acetic acid adsorbed on bare NiO(100), coverage 0.73 per nm², reacted: split into C2H3O2 (on Ni) and H (on O), 1 O-H bond opened by r²SCAN+rVV10 (remark: not checked against measurements; no Hubbard U; other products may be lower) → energy change on reactive adsorption of the gas-phase molecule (negative if exothermic) -1.43 eV
gas-phase insertion pathway from SnCl4 + SiHCl to Sn(SiHCl2)Cl3 by PW6B95-D3(BJ) on a saddle from the learned potential OrbMol-v2 (remark: not checked against measurements; DFT didn't confirm this saddle) → electronic energy of the singlet transition state relative to the separated reactants -30.1 kJ mol⁻¹
product complex of the gas-phase ligand exchange Rh(C2H4)2(acac) + SiH3N(CH3)2 → Rh(N(CH3)2)(C2H4)2 + SiH3OC(CH3)(CHC(CH3)(O)), singlet; acac: acetylacetonate by PW6B95-D3(BJ)//ωB97X-D3(BJ) (remark: not checked against measurements) → relative enthalpy at 298 K (vs. separated reactants) -20.4 kJ mol⁻¹
bare Ta(110) surface, ordered monolayer of the phosphonic acid C6H7O3P (R-PO(OH)2 → RPO3* + H2, R = phenyl), 4.35 molecules per square nanometre, with 2 in the computational cell by optB88-vdW on rev-vdW-DF2 geometries (remark: not checked against measurements; noisy by about 0.05 eV) → substrate workfunction (WF) before SAM deposition 4.99 eV
o-hafnia (space group Pca21), yttrium-for-hafnium substitution (YHf), charge 0, spin 1/2, about C1 symmetry, nucleus: Hf with 7 O at 2.09 to 2.21 Å, 2.13 Å from the atom with the most spin by HSE06 (remark: a lower, rearranged state exists; the defect's images may have set the spin's place; the electron may be partly the host's own) → net spin within the atom's Voronoi cell -0.008 electrons, PAW-sphere p spin population of the atom -0.001 electrons, d-projected spin magnetization within the atom's PAW sphere -0.008 electrons
bare Ru(0001), band of the bend of CH bonded to two C and Co (mixed with the skeletal bend at CH bonded to two C and Co; the 6th highest in wavenumber of 6 such; 5 modes per cell) at the reacting site after the step CoCp(CO)2 → Co(C5H5)(CO)* + CO*, 1.0 nm² cell by r²SCAN+rVV10 (remark: the product may have lower forms) → portion of the band attributable to the stated motion 79 %
baddeleyite (zirconium dioxide), selenium-for-oxygen substitution (SeO), O site with 3 Zr ligands, mean bond length 2.09 Å, net spin moment 0 μB when the charge is +2 and 1 μB when it is +1, metastable geometry at charge +2 by HSE06 (remark: it has rearranged away from the named sites; one charge is never the lowest (negative U); such energies were too low in their lab check) → vertical optical emission energy, conduction band to defect, charge +2 before capture 0.62 eV, optical ionization energy (vertical) for electron detrapping from charge +1 4.52 eV
a-In–Ga–Zn–O with cation ratio In:Ga:Zn = 2:3:1, O atom (bonded to 3 In; to 3 In and 1 Zn without the defect; 2.33 Å from the defect) at an O vacancy (charge +2; the missing O was bonded to 4 In; nearest metals In at 2.0 Å, In at 2.3 Å, In at 2.3 Å, In at 2.4 Å and Ga at 3.8 Å) by LAK on r²SCAN geometries (remark: such values missed their lab check; a learned potential made the glass; includes a lasting rearrangement of the glass) → electric quadrupole coupling constant C_Q of the O-17 nucleus 4.59 MHz
an extra Re atom in amorphous ZrB2, relaxed from the largest voids, mean over sites by r²SCAN (remark: a learned potential made the glass) → QB(Re), relaxed site -0.23 e, Bader volume of Re at rest 17.8 Å3, magnetic moment of Re at rest (not at a saddle point) 0 Bohr magnetons, nearest-neighbour distance from Re at its equilibrium position 2.15 Å
ordered Sc0.125Al0.875N (space group Cm), cadmium-for-scandium substitution (CdSc), alloy with ordered site occupancies by r²SCAN with HSE06 band edges (remark: this method missed its lab check) → highest stable charge q 1 e, lowest stable charge state -1 e
the gas-phase dissociative ionization e⁻ + CoCp(CO)(CNMe) → CoCp(CO) + CNMe⁺ + 2 e⁻, CNMe: methyl isocyanide by ωB97M-V//ωB97X-D3(BJ) (remark: not checked against measurements; the double hybrid and the other functionals disagree) → 0 K thermochemical limit for the reaction 12.58 eV
the gas-phase oxidative addition Co(CO)3 + CH3OH → CoH(CH3O)(CO)3 by ωB97X-D3(BJ) (remark: the path may end in a higher isomer of the product) → entropy of reaction at 298 K and 1 bar -145.8 J/(mol K), ΣZPE(products) − ΣZPE(reactants) -5.5 kJ mol⁻¹